- the reaction O2* → 2 O* on Ru(10-15) precovered with 1.2 dmbd per nm², 1.69 nm² cell, dmbd: 2,3-dimethylbutadiene: optB88-vdW//rev-vdW-DF2 (remark: the same calculation in rev-vdW-DF2 missed its lab check on clean surfaces' barriers; the clean surface's value is doubtful; the clean surface's cell may differ in width) energy of the transition state less that on the clean surface, both relative to the gas -0.09 eV